Calculated properties

When CrSeI (Cmcm) is calculated with r²SCAN+rVV10, the calculated layer band gap is 0.55 eV, the calculated layer least direct gap within one spin is 0.64 eV and the calculated layer band gap with spin-orbit coupling is 0.34 eV.

We ran HSE06 on TaSe2 (tantalum diselenide) (P63/mmc) and found that its calculated layer band gap is 0.66 eV.